We ran DFT-r2SCAN on Sn located at the Σ7 (321)[-111] symmetrical tilt grain boundary in body-centred cubic Mo (area per solute atom of 0.93 nm²) (remark: not checked against measurements) and found that its solute energy at the most stable free-surface site on either side of the fracture, relative to substitutional solution in bulk Mo (negative = segregates) is -2.76 eV.